With PET-OMat-S+D3(BJ) (machine-learned potential), we obtain for an In-on-Al substitution (In_Al) in layered hexagonal AlN (sublattice concentration 1/16) a substitution energy E_sub of 4.35 eV.

With DFT (LDA), we obtain for a Sb-on-Se substitution (Sb_Se) in CdHgSeTe (space group R3m) (sublattice concentration 1/7) (remark: doubtful: it includes the strain energy of another functional's geometry) a substitution energy E_sub of 1.48 eV.

With rev-vdW-DF2, we obtain for a Cd-on-In substitution (Cd_In) in InLiO (space group P4/mmm) (biaxially strained by -1.5% in the ordered crystal's own (001) plane, 1 out of 8) (remark: doubtful: it includes the strain energy of another functional's geometry) a substitution energy E_sub of 0.35 eV.

Calculations on a W-on-Ta substitution (W_Ta) in TaCd₃ (space group P4/mmm) (+0.5% (001) epitaxial strain, dopant fraction 1/8) with PET-OMat-S (machine-learned potential) yield a substitution energy E_sub of 1.07 eV.

With DFT-r2SCAN, we obtain for Ge substituting for In in CuAu-I ordered InGaAs2 (space group P-4m2) (1 in 8) (remark: doubtful: it includes the strain energy of another functional's geometry) a substitution energy E_sub of 1.44 eV.

Calculations on a Sc-on-Lu substitution (Sc_Lu) in LuIn₃ (space group Pm3̄m) (sublattice concentration 1/8) with DFT-PBEsol yield a substitution energy E_sub of 0.06 eV.

With MACE-MPA-0 (machine-learned potential), we obtain for a Ti-on-Ta substitution (Ti_Ta) (8-fold site) in Ta₂Se (space group P4/nmm) (sublattice concentration 1/16) (remark: doubtful: it includes the strain energy of another functional's geometry) a substitution energy E_sub of -0.95 eV.

With DFT-r2SCAN, we obtain for a Pb-on-In substitution (Pb_In) (next to 3 As and 1 P) in In₂GaPAs₂ (space group P3m1) (sublattice concentration 1/8) (remark: doubtful: it includes the strain energy of another functional's geometry) a substitution energy E_sub of 1.49 eV.

Calculations on As substituting for O in Si2N2O (space group Cmc21) (1 in 6) with DFT-PBE (remark: doubtful: it includes the strain energy of another functional's geometry) yield a substitution energy E_sub of 6.60 eV.

With MACE-MPA-0 (machine-learned potential), we obtain for an O-on-C substitution (O_C) in Ti₂C (space group I4₁/amd) (sublattice concentration 1/8) a substitution energy E_sub of -3.07 eV.

With PBE+D3(BJ), we obtain for a Sn-on-Ga substitution (Sn_Ga) (site 4 of 4) in Ga₄TeSeS₂ (space group P3m1) (sublattice concentration 1/16) (remark: doubtful) a substitution energy E_sub of 1.27 eV.

With PET-OMAD-S (machine-learned potential), we obtain for a Bi-on-Sn substitution (Bi_Sn) in ordered SnS₀.₅Te₀.₅ (space group R3̄m) (sublattice concentration 1/14) a substitution energy E_sub of 0.36 eV.

With SevenNet-l3i5 (machine-learned potential), we obtain for a Si-on-Al substitution (Si_Al) (next to 6 Al and 6 Ti) in TiAl₂ (space group I4₁/amd) (sublattice concentration 1/16) a substitution energy E_sub of -0.15 eV.

Calculations on a N-on-O substitution (N_O) (site 7 of 8) in ordered Sn₀.₅Si₀.₅O₂ (space group P2₁) (sublattice concentration 1/16) with MACE-MPA-0 (machine-learned potential) (remark: doubtful: it relaxed to a cell whose proportions differ from the given one's by over 8%) yield a substitution energy E_sub of 4.43 eV.

With DFT-PBE, we obtain for Cd substituting for Zn in Hg2ZnTe3 (space group Cm) (1 in 5) a substitution energy E_sub of 0.00 eV.

With SevenNet-l3i5 (machine-learned potential), we obtain for a Sn-on-In substitution (Sn_In) in InAlPAs (space group R3m) (sublattice concentration 1/7) a substitution energy E_sub of 0.41 eV.